We ran r2SCAN+rVV10 on a surface Si atom (bonded to 3 Si, and to V of the adsorbate; level with the adsorbate-free surface's top heavy atom) beside the adsorbed product of the step Si-H* + VO(OiPr)3 → Si-VO(OiPr)2* + iPrOH on dimerized Si(100) (2×1) with a monolayer of H, one on each dimer atom (areal coverage of 0.85 per square nanometer) (remark: the product may have lower forms) and found that its minimum bond distance r$_{min}$(Si–Si) is 2.36 Å, its maximum bond distance r$_{max}$(Si–Si) is 2.41 Å and its Si–V bond length to the adsorbate is 2.49 Å.

When a surface Si atom (bonded to 2 Si and Ge, and to O of the adsorbate; 2.8 Å below the adsorbate-free surface's top heavy atom) beside reacted RuO4 (split into O2Ru (on Ge and Si), O (on Si) and O (on Ge and Si)) on Si0.5Ge0.5(100), with OH on each dimer's Si and H on its Ge, on alternate sides of the row (coverage 0.82 per nm²) is calculated with r2SCAN+rVV10 (remark: one random arrangement of the alloy; other products may be lower), the minimum bond distance r$_{min}$(Si–Si) is 2.36 Å, the maximum bond distance r$_{max}$(Si–Si) is 2.41 Å, the bond distance R(Si–Ge) is 2.37 Å and the Si–O bond length to the adsorbate is 1.71 Å.